Within DFT (r2SCAN), a neutral O vacancy in RbPd3O6 in C2/m (O-rich) is found to have an E_f of 0.7 eV.

Within DFT (r2SCAN), Sc3Pt5 in #65 is found to have a mass density of 13.80 g/cm^3, an energy above the convex hull of competing phases of 29 meV/atom, a cohesive energy E_c of 6.26 eV/atom and an electronic DOS g(E_F) of 0.45 per eV per atom.

Within DFT (r2SCAN), a neutral N vacancy in Ti2PtN in #63 (at the N-rich extreme) is found to have an E_f of 4.1 eV.

Within hybrid DFT (HSE06), ScV3O9 in P21/m (no spin) is found to have a computed bandgap energy of 1.9 eV.

Within DFT (r2SCAN), Gd2GeO5 in #14 is found to have a K_0 of 114 GPa.

The (31-1) surface of MgAg6Al3 in P21/m was studied in DFT (r2SCAN), where its work function φ equals 4.5 eV.

TaNbO2N2 in P21 was studied in DFT (r2SCAN), where its computed bandgap energy equals 2.1 eV.

Within DFT (r2SCAN), the (111) surface of Cu7Ag in Fm-3m (remark: on the Cu side of (111), next to Cu) is found to have a H2O dissociation barrier relative to the adsorbed molecule at the r2SCAN level of 1.14 eV, an activation barrier E_a for dissociative adsorption of H2O(g) calculated with the r2SCAN functional of 0.82 eV, a r2SCAN energy of H2O fragments coadsorbed on neighboring sites of -0.28 eV and a TS energy for H2O bond scission calculated with the r2SCAN meta-GGA of 0.822 eV.

Within G0W0 from r2SCAN, changchengite (BiIrS) (start: r²SCAN) is found to have a lowest direct r2SCAN+G0W0 bandgap of 1.58 eV and an offset of the smallest direct gap above the band gap in G0W0 starting from r2SCAN of 0.30 eV.

In the lab, CdGeP2 (I-42d) shows a density of 4.48 g/cm³ (chalcopyrite). CdGeP2 chalcopyrite was studied in DFT (r2SCAN), where its mass density equals 4.57 g/cm^3, its energy above the convex hull of competing phases equals -18 meV/atom and its cohesive energy E_c equals 3.10 eV/atom.

Within DFT (r2SCAN), interstitial Cl in CdZn3Se4 in P-43m (remark: with the framework broken) is found to have an interstitial chlorine binding energy of -1.35 eV.

Ba7Ga32SnO56 in #5 was studied in hybrid DFT (HSE06), where its computed E_gap with SO coupling equals 3.64 eV.

Within evGW0, Y2HfO5 in #63 is found to have a computed bandgap energy of 6.6 eV.

A (116) slab of LiPd2Ag in #139 was studied in DFT (r2SCAN), where its work function φ equals 4.4 eV.

A (100) slab of Zr3SiO8 in #121 was studied in r2SCAN+rVV10, where its E_surf equals 1.7 J/m2.

Within r2SCAN+rVV10, YIrCu in #74 is found to have a modulus of rigidity (G) of 58 GPa and a Young's modulus of elasticity of 154 GPa.

InSiTe3 in P-31m was studied in r2SCAN+rVV10, where its lowest E_f (antisite pair) equals 1.92 eV.

Within DFT (r2SCAN), ZrNbTe4 in #12 (remark: the magnetic order is undecided) is found to have a largest atomic magnetic moment of 0.26 Bohr magnetons, a saturation magnetisation μ_0M_s of 0.00 T, a spin polarization ratio at the Fermi energy (absolute value) of 0.00 % and a magnetic energy difference ΔE = E_other − E_FM (lowest-energy other order) of -1 meV per magnetic atom.

V6IrGa in #200 was studied in DFT (r2SCAN), where its mass density equals 8.79 g/cm^3, its energy above the convex hull of competing phases equals 12 meV/atom, its cohesive energy E_c equals 5.14 eV/atom and its electronic DOS g(E_F) equals 0.93 per eV per atom.

In the lab, Zr0.5Nb0.5C (alloy, Fm-3m) shows a Young's modulus of 451 GPa (before irradiation). ZrNbC2 in R-3m was studied in DFT (PBEsol), where its modulus of rigidity (G) equals 199 GPa and its Young's modulus of elasticity equals 482 GPa.

Within DFT (r2SCAN), a (110) slab of GaSiO3 in #88 is found to have an E_surf of 0.9 J/m2.

Within revTPSS, Ti5Rh6Ge in #10 is found to have a net magnetization of 0.0 μB per atom.

The (10-16) surface of YPt2Sn in P63/mmc was studied in DFT (r2SCAN), where its E_surf equals 1.4 J/m2.

Within r2SCAN+rVV10, SrZrSe3 in #62 is found to have a computed direct gap E_g^dir of 0.39 eV.